According to HSE06 on r2SCAN+rVV10 geometries, a free-standing (111) film of 2 cation layers cut from monoclinic (P21/c) HfO2 (with 4 × (O replaced by 2 F) on each face per 49 Å² cell) (remark: this method missed its lab check; it may have no barrier to the lower form; only metastable; the k-mesh can miss a band edge) has an ionisation energy (from the bulk band edge, mean of both faces) of 11.03 eV. According to one-shot HSE06 on r2SCAN+rVV10 orbitals and geometries, an unsupported 3-cation-layer (001) slab cleaved from ferroelectric o-Hf0.5Zr0.5O2 (Pca21) (c as the polar axis, Hf layers alternating with Zr layers, 26 Å² surface cell with 1 H⁺ bound to the negative side and 1 OH⁻ to the positive side) (remark: not checked against measurements; sensitive to the arrangement of H; the k-mesh can miss a band edge) has an ionisation energy (polarization's positive face) of 6.99 eV, an ionisation energy (polarization's negative face) of 7.27 eV, an electron affinity (polarization's positive face) of 2.12 eV, an electron affinity (polarization's negative face) of 2.41 eV and a theoretical band gap (counting any surface states) of 4.86 eV. According to one-shot HSE06 on r2SCAN+rVV10 orbitals and geometries, an isolated slab with 6 metal-atom layers built from bulk P42/nmc ZrO2 in the (110) orientation (indices for (a, b, c) = (3.6, 3.6, 5.2) Å, 2 HCl(ads) per 26 Å² on each side) (remark: not checked against measurements; it may have no barrier to the lower form; sensitive to the arrangement of H; only metastable; the k-mesh can miss a band edge) has an ionisation energy (mean of both faces) of 8.77 eV, an electron affinity (mean of both faces) of 3.79 eV and a theoretical band gap (counting any surface states) of 4.97 eV.